When a surface Hf atom (bonded to 5 O and F; 4.0 Å below the adsorbate-free surface's top heavy atom) beside reacted SiCl4 (split into Cl3Si (on O) and Cl (on Hf)) on a-HfO₂ (6.7 F/nm²) (coverage 0.84 per nm²) is calculated with r²SCAN+rVV10 (remark: one small patch, and a learned potential made the glass; the surface is metastable, as it has a lower form; other products may be lower), the Hf-O bond length (min) is 2.03 Å, the Hf-O bond length (max) is 2.15 Å and the length of the Hf–F bond is 2.16 Å.